| formula | system | theory | remark | result |
|---|---|---|---|---|
| AlHBr₂_ads → AlBr₂_ads + H_ads on aluminum-terminated Al₃Ta(110) | - | harmonic transition-state theory on rev-vdW-DF2 | this method missed its lab check on barriers | lg(k_fwd/s⁻¹) at 200 °C 6.4; lg(k_fwd/s⁻¹) at 300 °C 7.7; lg(k_fwd/s⁻¹) at 400 °C 8.7; log10 of the reactive sticking probability at 300 °C 0.0 |
| H-covered AlN(000-1) | reaction SiH4(g) + H* → SiH3* + H2(g) (exchange with a surface group; the molecule's H atom bonds to the surface group's H atom, and the rest of the molecule stays on the surface) at a surface N atom, H on three top atoms in four, 1.00 nm² cell | r²SCAN+rVV10 | - | d(H–H) at the TS (bond formed) 0.96 Å; transition-state interatomic distance of the Si–H bond broken in the reaction 1.95 Å; transition-state interatomic distance of the N–H bond broken in the reaction 1.40 Å; lower bound on ν‡ (imaginary mode, absolute value) 868 1/cm |